Simulation summary

Task: estimate the HSE06 hybrid DFT result for interstitial Mo in diamond cubic Si (space group Fd-3m) (charge +1, spin 1/2, about C3v symmetry, nucleus: Si with 4 Si at 2.35 to 2.36 Å, 4.52 Å from the atom with the most spin, mean of 3 alike) (remark: sensitive to the k-mesh; the isotropic part lacks core polarization).
Answer: smallest-magnitude principal value of the ²⁹Si hyperfine tensor -5.04 MHz, ²⁹Si principal hyperfine coupling constant (intermediate in magnitude) -5.07 MHz and silicon-29 hyperfine interaction along the principal axis of strongest coupling -5.95 MHz

Q: What does HSE06 hybrid DFT give for a defect pair of hydrogen in an interstitial position and a missing silicon atom (Hᵢ–V_Si) in alpha-quartz SiO₂ (space group P3₂21) (charge 0, spin 1/2, about C1 symmetry, nucleus: Si with 4 O at 1.59 to 1.71 Å, 2.46 Å from the atom with the most spin) (remark: the isotropic part lacks core polarization)?
A: The smallest-magnitude principal value of the ²⁹Si hyperfine tensor is 8.59 MHz, the ²⁹Si principal hyperfine coupling constant (intermediate in magnitude) is 9.30 MHz and the silicon-29 hyperfine interaction along the principal axis of strongest coupling is 10.8 MHz.